Q: What does VASP (PBEsol with hybrid band edges) give for SnSe containing 10^18.85 Na atoms/cm³, grown at 300 °C and anion richness 1 (0 = anion-poor, 1 = anion-rich)?
A: The log10 p (cm^-3) is 18.85, the decimal logarithm of the compensation charge density in cm⁻³ is 12.03 and the μ − μ_sat is -0.137 eV.

Task: estimate the r²SCAN result for Pt5TaSi (P4/nmm).
Answer: volume 15.5 Å^3/atom